First-principles data

transition-state theory on ωB97M-V//r2SCAN+rVV10 gives the reaction O-H* + Hf(OtBu)4 → O-Hf(OtBu)3* + tBuOH (Hf(OtBu)4 = tetrakis(tert-butoxo)hafnium) at a full inhibitor layer of ethanol (bound by EtOH + OH* → C2H5O* + H2O; 5.9 per nm²) on a-HfO2 with a surface OH coverage of 6.7 per nm² (1.19 nm² periodic slab, gas held at 10 Pa) (remark: not checked against measurements; a lower path may exist; crowded by its periodic images; from a constrained structure, not a true saddle; one patch of a glass that a learned potential made; the final products' energy is unknown; with estimated vibrations) a log10 of the net rate per site in s⁻¹ at 150 °C, ignoring competing reactions of -57.2, a log10 of the net rate per site in s⁻¹ at 250 °C, ignoring competing reactions of -47.9 and a log10 of the net rate per site in s⁻¹ at 350 °C, ignoring competing reactions of -41.5. transition-state theory on rev-vdW-DF2//r2SCAN+rVV10 predicts that the reaction aniline → C6H6N* + H* (by C-H scission) on clean Co(0001) (0.84 nm² periodic slab, gas held at 10 Pa) (remark: this method missed its lab check on sticking probabilities; assumes that the H is carried off; with estimated vibrations) has a log10 of the net rate per site in s⁻¹ at 150 °C, ignoring competing reactions of 3.7, a log10 of the net rate per site in s⁻¹ at 250 °C, ignoring competing reactions of 4.4, a log10 of the net rate per site in s⁻¹ at 350 °C, ignoring competing reactions of 4.3 and a log10 of the net rate per site in s⁻¹ at 450 °C, ignoring competing reactions of 4.3. transition-state theory on rev-vdW-DF2//r2SCAN+rVV10 gives the reaction AlEt3 → AlEt2* + Et* (AlEt3 = triethylaluminium) at a full inhibitor layer of (dimethylamino)trimethylsilane (bound by SiMe3(NMe2) → SiC5H14N* + ½ H2; 1.9 per nm²) on bare Ru(0001) (1.57 nm² cell, gas at 10 Pa) (remark: not checked against measurements; from a constrained structure, not a true saddle; the inhibitors move aside, over an unknown barrier; the product can fall back, so it assumes a further step that takes 1 s; the top may be a constrained point on the way into the layer; with estimated vibrations) a log10 of the net rate per site in s⁻¹ at 150 °C, ignoring competing reactions of -4.8, a log10 of the net rate per site in s⁻¹ at 250 °C, ignoring competing reactions of -4.9 and a log10 of the net rate per site in s⁻¹ at 350 °C, ignoring competing reactions of -6.5. transition-state theory on rev-vdW-DF2//r2SCAN+rVV10 gives the reaction Hf(NMe2)4 → C8H23HfN4* + H* (by C-H scission; Hf(NMe2)4 = tetrakis(dimethylamido)hafnium) at a full inhibitor layer of hexafluoroacetylacetone (enol) (bound by Hhfac → C5HO2F6* + ½ H2; 2.0 per nm²), less one molecule per cell, on clean W(110) (1.48 nm² periodic slab, gas held at 10 Pa) (remark: not checked against measurements; with estimated vibrations) a log10 of the net rate per site in s⁻¹ at 150 °C, ignoring competing reactions of 2.0, a log10 of the net rate per site in s⁻¹ at 250 °C, ignoring competing reactions of 0.3 and a log10 of the net rate per site in s⁻¹ at 350 °C, ignoring competing reactions of -0.8. transition-state theory on r2SCAN+rVV10 gives the reaction [CH3S]* + Mo(CO)6 → [CH3S]Mo(CO)5* + CO at a full inhibitor layer of methanethiol (bound by MeSH + OH* → CH3S* + H2O; 4.5 per nm²) on amorphous Al2O3 with 7.2 OH per nm² (1.11 nm² cell, gas at 10 Pa) (remark: not checked against measurements; one patch of a glass that a learned potential made; the slab has a lower form; with estimated vibrations) a log10 of the net rate per site in s⁻¹ at 150 °C, ignoring competing reactions of -7.7, a log10 of the net rate per site in s⁻¹ at 250 °C, ignoring competing reactions of -6.1 and a log10 of the net rate per site in s⁻¹ at 350 °C, ignoring competing reactions of -5.1. transition-state theory on rev-vdW-DF2//r2SCAN+rVV10 predicts that the reaction Hf(MeCp)2Me2 → Hf(MeCp)2Me* + Me* (opening one of the surface's Si-Si bonds; Hf(MeCp)2Me2 = dimethylbis(methylcyclopentadienyl)hafnium) on 2×1-reconstructed Si(100) with both atoms of each dimer terminated by one H apiece (1.18 nm² periodic slab, gas held at 10 Pa) (remark: this method missed its lab check on sticking probabilities; a lower path may exist; a structure isn't fully relaxed; crowded by its periodic images; the product can fall back, so it assumes a further step that takes 1 s; with estimated vibrations) has a log10 of the net rate per site in s⁻¹ at 150 °C, ignoring competing reactions of -17.1, a log10 of the net rate per site in s⁻¹ at 250 °C, ignoring competing reactions of -14.2, a log10 of the net rate per site in s⁻¹ at 350 °C, ignoring competing reactions of -13.1 and a log10 of the net rate per site in s⁻¹ at 450 °C, ignoring competing reactions of -13.3. transition-state theory on HSE06-D3(BJ)//r2SCAN+rVV10 gives the reaction O-H* + Hf(NMe2)4 → O-Hf(NMe2)3* + HNMe2 (Hf(NMe2)4 = tetrakis(dimethylamido)hafnium) at a full inhibitor layer of (dimethylamino)trimethylsilane (bound by SiMe3(NMe2) + H* → SiC3H9* + C2H7N; 2.7 per nm²), less one molecule per cell, on amorphous WO3 slab with a surface OH density of 4.1 per nm², modeling the native oxide on tungsten (1.46 nm² periodic slab, gas held at 10 Pa) (remark: not checked against measurements; from a constrained structure, not a true saddle; its electronic state is in doubt; may be too low, as electrons probably enter the slab's coarsely sampled conduction band; one patch of a glass that a learned potential made; the top may be a constrained point on the way into the layer; with estimated vibrations) a log10 of the net rate per site in s⁻¹ at 150 °C, ignoring competing reactions of -17.7, a log10 of the net rate per site in s⁻¹ at 250 °C, ignoring competing reactions of -15.4 and a log10 of the net rate per site in s⁻¹ at 350 °C, ignoring competing reactions of -13.8. transition-state theory on r2SCAN+rVV10 gives the reaction [C6H17N2Si]* + MoO2(acac)2 → acac* + [C6H17N2Si]MoO2(acac)* (MoO2(acac)2 = bis(acetylacetonato)dioxomolybdenum) at a full inhibitor layer of bis(dimethylamino)dimethylsilane (bound by SiMe2(NMe2)2 → SiC6H17N2* + ½ H2; 2.0 per nm²) on bare Mo(110) (1.54 nm² cell, gas at 10 Pa) (remark: not checked against measurements; from a constrained structure, not a true saddle; the adsorbed precursor is ionized, so this holds only at about one per cell; the final products' energy is unknown; with estimated vibrations) a log10 of the net rate per site in s⁻¹ at 150 °C, ignoring competing reactions of -33.5, a log10 of the net rate per site in s⁻¹ at 250 °C, ignoring competing reactions of -28.1 and a log10 of the net rate per site in s⁻¹ at 350 °C, ignoring competing reactions of -24.4.